{"compound": "tetragonal HfO2 in P42/nmc with non-compensating O vacancies at 3.12% of the O sites", "system": "in its most stable orientation for a coherent match to the (111) plane of the polar polymorph under -2% biaxial strain, Hf32O62 supercell", "method": "r²SCAN+rVV10", "remark": "not checked against measurements; the tetragonal cell is distorted, and is tetragonal only on average", "smallest pseudocubic lattice constant [Å]": 5.084, "bpc (apc ≤ bpc ≤ cpc) [Å]": 5.086, "pseudocubic long-axis length [Å]": 5.238}
{"compound": "overall reaction 2 PtF6(g) + 4 SiH3Cl(g) → Pt2Si(s) + 3 SiF4(g) + 4 H2(g) + 4 HCl(g)", "method": "optB88-vdW//rev-vdW-DF2", "remark": "this method missed its lab check, putting depositions too far uphill", "ΔE_elec of reaction [eV]": -31.56, "ΔG at 200 °C with each gas at 1 bar [eV]": -34.10, "ΔG at 300 °C with each gas at 1 bar [eV]": -34.60, "ΔG at 400 °C with each gas at 1 bar [eV]": -35.11}
{"compound": "aluminum nitride (AlN)", "system": "Sb-for-Al substitution, 1e20 neutral defects per cm³ at 300 K, in the relaxation time approximation", "method": "HSE06 (partly with r²SCAN force constants) + T-matrix and Boltzmann transport", "remark": "the same calculation in r2SCAN missed its lab check", "frequency below which phonons contribute 50% of κL [THz]": 6.6, "MFP below which phonons contribute 50% of the lattice thermal conductivity [nm]": 47}
{"compound": "interstitial Li in amorphous Y2Si2O7", "system": "q = +1, cell-to-cell mean", "method": "r²SCAN", "remark": "a learned potential made the glass", "Bader charge on the lithium (Li) atom before migration [e]": 0.91, "total spin magnetic moment at the initial NEB endpoint [μB]": 0, "first-neighbor distance of Li at the starting point of the migration path [Å]": 1.87, "glass strain energy at the initial minimum of the migration path [eV]": 0.54}
{"compound": "amorphous oxide with a metal composition of In:Ga:Zn = 1:1:2", "system": "In atom (neighbours O at 2.10, 2.13, 2.14, 2.20 and 2.31 Å; nearest metal Ga at 3.01 Å; 2.21 Å from the defect) at an O vacancy (charge +2; the missing O was bonded to 1 In and 2 Ga; nearest metals In at 2.2 Å, Ga at 3.0 Å, Ga at 3.0 Å, Zn at 3.1 Å and Ga at 3.4 Å)", "method": "r²SCAN", "remark": "not checked against measurements; a learned potential made the glass; without the cell's charged background, about 0.2 eV higher per unit of positive charge; with the core hole its sign may differ", "initial-state chemical shift of the In 1s binding energy from its mean in the defect-free film [eV]": 0.50, "initial-state In 1s core-level shift (CLS) from the same atom's binding energy in the pristine structure [eV]": 0.72}
{"compound": "aqueous cleavage of the Si-As bond of Si(OH)3-AsH2 (a cluster model of arsenic-doped silicon) by HF2⁻", "system": "extra explicit waters: 3, etchant: 1 M, mechanism: associative", "method": "PBE0-D3(BJ)/SMD//B3LYP-D4", "remark": "this method missed its lab check", "G(reactant complex) − G(separated reactants) at 25 °C [kJ/mol]": 7.2, "Gibbs energy of activation Δ‡G for TS1 measured from the isolated reactants (formation of the Si-F bond, 25 °C) [kJ/mol]": 64.7, "ΔG(INT1, adduct) at 25 °C relative to separated reactants [kJ/mol]": 35.6, "ΔG of the second intermediate vs. separated reactants (bond broken, new group bound to the center, 25 °C) [kJ/mol]": 11.6, "G(product complex) − G(separated reactants) at 25 °C [kJ/mol]": -72.6}
{"compound": "zinc blende AlN with Zn on 6.25% of the cation sites and Mo on 2.08% of the cation sites", "system": "stress-free, one quasi-random Al44Zn3MoN48 cell", "method": "LDA", "remark": "the same calculation in HSE06 missed its lab check", "computed band-gap energy (counting any defect levels) [eV]": 1.36}
{"compound": "Si0.5Ge0.5(100)-(2×1) with one H per dimer atom", "system": "etch step (*Si)2(*SiH)GeH + HF(g) → (*Si)2GeHF + *SiH2 (HF breaking the Ge-Si dimer bond), bonded neighbors of one Ge in the initial state: H (1.54 Å), Si (2.40 Å), Si (2.41 Å), Si (2.44 Å), lateral cell area 1.22 nm²", "method": "HSE06-D3(BJ)//r²SCAN+rVV10", "remark": "r2SCAN+rVV10 missed its lab check on barriers; one random arrangement of the alloy", "Ea from the adsorbed state [eV]": 1.60, "ETS − E_separated reactants [eV]": 1.47, "Ea,rev [eV]": 1.75, "overall energy barrier (largest energy rise from any state to any later state) [eV]": 1.60}
{"compound": "solid Fe(C5H5)2", "system": "molecular crystal, space group P21/c, 2 formula units per primitive cell", "method": "PBE0-D4//rev-vdW-DF2", "remark": "the same calculation in rev-vdW-DF2 missed its lab check on differences between like compounds; melting and decomposition are ignored; this method overstates metal-organics' vapor pressures, on average over tenfold", "log10 VP (Pa, 0 °C)": 1.4, "log10 VP (Pa, 25 °C)": 2.4, "log10 VP (Pa, 50 °C)": 3.3, "log10 VP (Pa, 100 °C)": 4.7, "temperature for a sublimation pressure of 1 Torr [K]": 291}
{"compound": "monoclinic hafnia", "system": "complex of an interstitial H atom and a Hf vacancy, charge state -3", "method": "r²SCAN", "remark": "such values missed their lab check", "initial-state chemical shift of the oxygen 1s binding energy for one atom 3.0 Å from the centre of the defect, referenced to the perfect lattice [eV]": -1.17, "initial-state O 1s BE shift vs. the perfect crystal (avg. of 2 atoms, 3.3 Å from defect center) [eV]": -0.47, "initial-state chemical shift of the oxygen 1s binding energy for one atom 3.8 Å from the centre of the defect, referenced to the perfect lattice [eV]": -0.44}
{"compound": "amorphous Ta2O5 with 4.7 OH per nm²", "system": "reaction [C5H13O2Si]* + Ru(tmm)(CO)3 → [C5H13O2Si]Ru(tmm)(CO)2* + CO (Ru(tmm)(CO)3 = tricarbonyl(trimethylenemethane)ruthenium) at a full inhibitor layer of trimethoxy(propyl)silane (bound by Si(nPr)(OMe)3 + H* → SiC5H13O2* + CH4O; 1.6 per nm²), less one molecule per cell,, 1.27 nm² cell, gas at 10 Pa", "method": "transition-state theory on optB88-vdW//r²SCAN+rVV10", "remark": "not checked against measurements; an unconfirmed saddle; one patch of a glass that a learned potential made; the slab has a lower form; with estimated vibrations", "log10(net TOF / s⁻¹) at 150 °C, without competing reactions": -14.7, "log10(net TOF / s⁻¹) at 250 °C, without competing reactions": -12.0, "log10(net TOF / s⁻¹) at 350 °C, without competing reactions": -10.2}
{"compound": "gas-phase dissociation GeH3(NEtMe) → GeH2(NEtMe) + H", "method": "CCSD(T)//ωB97X-D3(BJ)", "remark": "not checked against measurements", "D_0 [eV]": 3.40}
{"compound": "ruthenium (Ru)", "space_group": "P6_3/mmc, No. 194", "system": "pair of O atoms occupying interstitial sites, 96-atom host supercell, solutes separated by 1.95 Å, 3 host atoms adjacent to both, 4 ruthenium atoms around each oxygen", "method": "PBEsol on rescaled r²SCAN geometries", "remark": "not checked against measurements; the interaction reaches far, so further shells and periodic images may matter", "Eb (positive if bound) [eV]": -2.228}
{"compound": "reaction InFI(g) + e⁻ → InI⁺(g) + F⁻(g) + e⁻", "method": "PBE0-D3(BJ)//ωB97X-D3(BJ)", "remark": "not checked against measurements", "thermodynamic threshold energy at 0 K [eV]": 8.33}
{"compound": "first transition state in the aqueous cleavage of the Si-Si bond of Si(OH)2-Si on an edge of a ten-atom cage cut from silicon and capped with H, as on a (100) face (a cluster model of silicon) by OH⁻", "system": "3 further explicit waters, etchant at 1 mol/L, associative path; at this point: Si-O forms", "method": "B3LYP-D4/C-PCM", "r(Si–Si_leaving) [Å]": 2.355, "imaginary-mode frequency νi (magnitude) [cm^-1]": 193, "forming Si–O bond distance [Å]": 2.367, "∠(forming bond, bond to LG) [°]": 83}
{"compound": "Ga2O3 (amorphous)", "system": "O atom (bonded to 3 Ga at 1.81 to 1.91 Å), pristine structure from quench run 3", "method": "HSE06 on r²SCAN geometries", "remark": "such values missed their lab check; a learned potential made the glass", "oxygen-17 quadrupolar coupling C_Q [MHz]": 6.18}